First-principles data

hydroxylated monoclinic ZrO2 (-111) surface with a bridging OH density of 4.5 nm⁻², reaction Mo(C6H6)2 → Mo(C6H6)* + C6H6, lateral cell area 1.33 nm², under 10 Pa of gas; transition-state theory on r2SCAN+rVV10 (remark: this method missed its lab check on sticking probabilities; a lower path may exist; a structure isn't fully relaxed; from a constrained structure, not a true saddle; with estimated vibrations); log10 of the net turnover frequency in s⁻¹ at 150 °C, neglecting competing reactions: -18.0; log10 of the net turnover frequency in s⁻¹ at 250 °C, neglecting competing reactions: -14.6; log10 of the net turnover frequency in s⁻¹ at 350 °C, neglecting competing reactions: -12.3; log10 of the net turnover frequency in s⁻¹ at 450 °C, neglecting competing reactions: -10.6
bare Ru(0001), reaction RuO4 → RuO3* + O* at a full inhibitor layer of methanethiol (bound by MeSH → CH3S* + ½ H2; 6.3 per nm²), 1.57 nm² cell, gas at 10 Pa; transition-state theory on rev-vdW-DF2//r2SCAN+rVV10 (remark: not checked against measurements; an unconfirmed saddle; other bonds change too; the adsorbed precursor is ionized, so this holds only at about one per cell; the inhibitors move aside, over an unknown barrier; with estimated vibrations); log10 of the net turnover frequency in s⁻¹ at 150 °C, neglecting competing reactions: 4.3; log10 of the net turnover frequency in s⁻¹ at 250 °C, neglecting competing reactions: 4.3; log10 of the net turnover frequency in s⁻¹ at 350 °C, neglecting competing reactions: 4.2
Cu(111) (clean surface), reaction HfCp(NMe2)3 → Hf(C5H5)(NMe2)2* + NMe2* (HfCp(NMe2)3 = (cyclopentadienyl)tris(dimethylamido)hafnium) at a full inhibitor layer of HCOOH (bound by HCOOH → CHO2* + ½ H2; 6.7 per nm²), less one molecule per cell,, lateral cell area 1.48 nm², under 10 Pa of gas; transition-state theory on r2SCAN+rVV10 (remark: not checked against measurements; the inhibitors move aside, over an unknown barrier; the product can fall back, so it assumes a further step that takes 1 s; with estimated vibrations); log10 of the net turnover frequency in s⁻¹ at 150 °C, neglecting competing reactions: -0.9; log10 of the net turnover frequency in s⁻¹ at 250 °C, neglecting competing reactions: -2.3; log10 of the net turnover frequency in s⁻¹ at 350 °C, neglecting competing reactions: -4.6
amorphous SiO2 with 4.1 OH per 100 Å² of surface, reaction O-H* + RuO4 → O-RuO3(OH)* at a full inhibitor layer of 1,2,4-triazole (bound by triazole + OH* → C2H2N3* + H2O; 3.4 per nm²), less one molecule per cell,, lateral cell area 1.45 nm², under 10 Pa of gas; transition-state theory on rev-vdW-DF2//r2SCAN+rVV10 (remark: not checked against measurements; one patch of a glass that a learned potential made; the product can fall back, so it assumes a further step that takes 1 s; the slab has a lower form; with estimated vibrations); log10 of the net turnover frequency in s⁻¹ at 150 °C, neglecting competing reactions: -23.2; log10 of the net turnover frequency in s⁻¹ at 250 °C, neglecting competing reactions: -21.1; log10 of the net turnover frequency in s⁻¹ at 350 °C, neglecting competing reactions: -19.6
amorphous Al2O3 with 7.2 OH per 100 Å² of surface, reaction Mo(CO)6 → Mo(CO)5* + CO at a full inhibitor layer of ethanethiol (bound by EtSH + OH* → C2H5S* + H2O; 4.5 per nm²), lateral cell area 1.11 nm², under 10 Pa of gas; transition-state theory on r2SCAN+rVV10 (remark: not checked against measurements; from a constrained structure, not a true saddle; one patch of a glass that a learned potential made; the slab has a lower form; with estimated vibrations); log10 of the net turnover frequency in s⁻¹ at 150 °C, neglecting competing reactions: -28.8; log10 of the net turnover frequency in s⁻¹ at 250 °C, neglecting competing reactions: -23.3; log10 of the net turnover frequency in s⁻¹ at 350 °C, neglecting competing reactions: -19.5
Co(0001) (clean surface), reaction Ru(EtCp)2 → Ru(EtCp)* + EtCp* (Ru(EtCp)2 = bis(ethylcyclopentadienyl)ruthenium) at a full inhibitor layer of butanal (bound by butanal → C4H7O* + ½ H2; 6.1 per nm²), lateral cell area 1.47 nm², under 10 Pa of gas; transition-state theory on rev-vdW-DF2//r2SCAN+rVV10 (remark: not checked against measurements; a structure isn't fully relaxed; a surface atom is drawn up, over an unknown barrier; from a constrained structure, not a true saddle; the final products' energy is unknown; the top may be a constrained point on the way into the layer; with estimated vibrations); log10 of the net turnover frequency in s⁻¹ at 150 °C, neglecting competing reactions: -53.7; log10 of the net turnover frequency in s⁻¹ at 250 °C, neglecting competing reactions: -43.7; log10 of the net turnover frequency in s⁻¹ at 350 °C, neglecting competing reactions: -36.8
amorphous HfO2 with 6.7 OH per 100 Å² of surface, reaction O-H* + HfCl4 → O-HfCl3* + HCl at a full inhibitor layer of trimethoxy(phenyl)silane (bound by SiPh(OMe)3 + H* → SiC8H11O2* + CH4O; 2.5 per nm²), less one molecule per cell,, lateral cell area 1.19 nm², under 10 Pa of gas; transition-state theory on HSE06-D3(BJ)//r2SCAN+rVV10 (remark: not checked against measurements; one patch of a glass that a learned potential made; the reference layer relaxed to a lower form; with estimated vibrations); log10 of the net turnover frequency in s⁻¹ at 150 °C, neglecting competing reactions: -7.8; log10 of the net turnover frequency in s⁻¹ at 250 °C, neglecting competing reactions: -3.8; log10 of the net turnover frequency in s⁻¹ at 350 °C, neglecting competing reactions: -1.1
(3 NH2 + 1 NH3) per 4 top Al atoms on AlN(0001), reaction N-H* + MoOF4 → N-MoOF3* + HF, lateral cell area 1.00 nm², under 10 Pa of gas; transition-state theory on optB88-vdW//r2SCAN+rVV10 (remark: r2SCAN+rVV10 missed its lab check on sticking probabilities; an unconfirmed saddle; includes a surface proton's move; other bonds change too; the polar slab has an unscreened field; the saddle may be that of another motion; with estimated vibrations); log10 of the net turnover frequency in s⁻¹ at 150 °C, neglecting competing reactions: 2.8; log10 of the net turnover frequency in s⁻¹ at 250 °C, neglecting competing reactions: 2.3; log10 of the net turnover frequency in s⁻¹ at 350 °C, neglecting competing reactions: 1.9; log10 of the net turnover frequency in s⁻¹ at 450 °C, neglecting competing reactions: 1.7
amorphous MoO3 with 4.1 OH per nm² (a model of molybdenum's native oxide), reaction butanal → C4H7O* + H* (as an enolate), 1.46 nm² cell, gas at 10 Pa; transition-state theory on optB88-vdW//r2SCAN+rVV10 (remark: r2SCAN+rVV10 missed its lab check on sticking probabilities; a by-product's leaving isn't counted; one patch of a glass that a learned potential made; the product can fall back, so it assumes a further step that takes 1 s; with estimated vibrations); log10 of the net turnover frequency in s⁻¹ at 150 °C, neglecting competing reactions: -8.1; log10 of the net turnover frequency in s⁻¹ at 250 °C, neglecting competing reactions: -9.3; log10 of the net turnover frequency in s⁻¹ at 350 °C, neglecting competing reactions: -10.2; log10 of the net turnover frequency in s⁻¹ at 450 °C, neglecting competing reactions: -10.8
amorphous Si3N4 with 4.3 NH2 and 4.3 NH per 100 Å² of surface, reaction N-H* + MoO2Cl2 → N-MoO2Cl* + HCl at a full inhibitor layer of acetylacetone (enol) (bound by Hacac + NH2* → C5H7O2* + NH3; 3.4 per nm²), less one molecule per cell,, lateral cell area 1.16 nm², under 10 Pa of gas; transition-state theory on ωB97M-V//r2SCAN+rVV10 (remark: not checked against measurements; its edge-sharing tetrahedra may be unusually reactive; one patch of a glass that a learned potential made; the slab has a lower form; with estimated vibrations); log10 of the net turnover frequency in s⁻¹ at 250 °C, neglecting competing reactions: -2.0; log10 of the net turnover frequency in s⁻¹ at 400 °C, neglecting competing reactions: -1.9; log10 of the net turnover frequency in s⁻¹ at 550 °C, neglecting competing reactions: -1.7
clean TiN(100), reaction [C2H5O]* + Ru(tmm)(CO)3 → [C2H5O]Ru(tmm)(CO)2* + CO (Ru(tmm)(CO)3 = tricarbonyl(trimethylenemethane)ruthenium) at a full inhibitor layer of ethanol (bound by EtOH → C2H5O* + ½ H2; 6.7 per nm²), lateral cell area 1.78 nm², under 10 Pa of gas; transition-state theory on optB88-vdW//r2SCAN+rVV10 (remark: not checked against measurements; from a constrained structure, not a true saddle; its electronic state is in doubt; the final products' energy is unknown; with estimated vibrations); log10 of the net turnover frequency in s⁻¹ at 150 °C, neglecting competing reactions: -62.1; log10 of the net turnover frequency in s⁻¹ at 250 °C, neglecting competing reactions: -50.7; log10 of the net turnover frequency in s⁻¹ at 350 °C, neglecting competing reactions: -42.9
bare W(110), reaction Hf(NMe2)4 → C8H23HfN4* + H* (by C-H scission; Hf(NMe2)4 = tetrakis(dimethylamido)hafnium) at a full inhibitor layer of 1,2,4-triazole (bound by triazole → C2H3N3*; 2.7 per nm²), 1.48 nm² cell, gas at 10 Pa; transition-state theory on r2SCAN+rVV10 (remark: not checked against measurements; assumes that the H is carried off; with estimated vibrations); log10 of the net turnover frequency in s⁻¹ at 150 °C, neglecting competing reactions: 4.1; log10 of the net turnover frequency in s⁻¹ at 250 °C, neglecting competing reactions: 3.8; log10 of the net turnover frequency in s⁻¹ at 350 °C, neglecting competing reactions: 2.5
amorphous TiO2 with 4.1 OH per 100 Å² of surface, reaction O-H* + Mo(cht)(CO)3 → O-Mo(CO)3(cht·H)* (Mo(cht)(CO)3 = tricarbonyl(cycloheptatriene)molybdenum), lateral cell area 1.46 nm², under 10 Pa of gas; transition-state theory on ωB97M-V//r2SCAN+rVV10 (remark: r2SCAN+rVV10 missed its lab check on sticking probabilities; one patch of a glass that a learned potential made; the product can fall back, so it assumes a further step that takes 1 s); log10 of the net turnover frequency in s⁻¹ at 150 °C, neglecting competing reactions: -4.3; log10 of the net turnover frequency in s⁻¹ at 250 °C, neglecting competing reactions: -6.4; log10 of the net turnover frequency in s⁻¹ at 350 °C, neglecting competing reactions: -7.8; log10 of the net turnover frequency in s⁻¹ at 450 °C, neglecting competing reactions: -8.8
amorphous Ta2O5 with 4.7 OH per 100 Å² of surface, reaction O-H* + MoO2Cl2 → O-MoO2Cl* + HCl at a full inhibitor layer of trimethoxy(propyl)silane (bound by Si(nPr)(OMe)3 + H* → SiC5H13O2* + CH4O; 1.6 per nm²), less one molecule per cell,, lateral cell area 1.27 nm², under 10 Pa of gas; transition-state theory on r2SCAN+rVV10 (remark: not checked against measurements; an unconfirmed saddle; one patch of a glass that a learned potential made; the slab has a lower form; with estimated vibrations); log10 of the net turnover frequency in s⁻¹ at 250 °C, neglecting competing reactions: 3.8; log10 of the net turnover frequency in s⁻¹ at 400 °C, neglecting competing reactions: 3.2; log10 of the net turnover frequency in s⁻¹ at 550 °C, neglecting competing reactions: 2.7
germanium (100) surface, 2×1 dimer reconstruction, with one hydrogen atom on each dimer atom, reaction SnCl4 → SnCl3* + Cl*, lateral cell area 1.28 nm², under 10 Pa of gas; transition-state theory on r2SCAN+rVV10 (remark: this method missed its lab check on sticking probabilities; a lower path may exist; with estimated vibrations); log10 of the net turnover frequency in s⁻¹ at 150 °C, neglecting competing reactions: -13.2; log10 of the net turnover frequency in s⁻¹ at 250 °C, neglecting competing reactions: -10.6; log10 of the net turnover frequency in s⁻¹ at 350 °C, neglecting competing reactions: -8.9; log10 of the net turnover frequency in s⁻¹ at 450 °C, neglecting competing reactions: -8.0
Mo(110) (clean surface), reaction Ru(EtCp)2 → C14H17Ru* + H* (by C-H scission; Ru(EtCp)2 = bis(ethylcyclopentadienyl)ruthenium) at a full inhibitor layer of (dimethylamino)trimethylsilane (bound by SiMe3(NMe2) → SiC5H14N* + ½ H2; 2.0 per nm²), lateral cell area 1.54 nm², under 10 Pa of gas; transition-state theory on rev-vdW-DF2//r2SCAN+rVV10 (remark: not checked against measurements; assumes that the H is carried off; the inhibitors move aside, over an unknown barrier; with estimated vibrations); log10 of the net turnover frequency in s⁻¹ at 150 °C, neglecting competing reactions: -8.0; log10 of the net turnover frequency in s⁻¹ at 250 °C, neglecting competing reactions: -6.8; log10 of the net turnover frequency in s⁻¹ at 350 °C, neglecting competing reactions: -5.9